First-principles data

With r2SCAN, we obtain for Mg₄AgIn₅ [#123] a volume per atom of 22.1 Å^3/atom.
With r2SCAN+rVV10, we obtain for Sr₃Rh₂Bi₄ [#12] a second-order elastic constant C11 of 67.5 GPa, a second-order elastic constant C12 of 47.1 GPa, a second-order elastic constant C13 of 30.7 GPa, a second-order elastic constant C22 of 97.4 GPa, a second-order elastic constant C23 of 31.5 GPa and a second-order elastic constant C33 of 72.3 GPa.
Calculations on Ca3Be2(HPO4)2(PO4)2·4H2O [P-1] with r2SCAN yield a K/G of 1.62, a vl of 6.35 km/s, a shear sound velocity of 3.70 km/s, a mean acoustic wave velocity of 4.10 km/s, a characteristic Debye temperature Θ of 571 K and a lower limit of lattice thermal conductivity of 1.7 W m⁻¹ K⁻¹.
With r2SCAN, we obtain for SrAcNpN₄ [#107] a Bader volume averaged over Sr sites of 17.9 Å3, a Bader volume averaged over Ac sites of 23.3 Å3, a Bader volume averaged over Np sites of 13.5 Å3 and a Bader volume averaged over N sites of 15.7 Å3.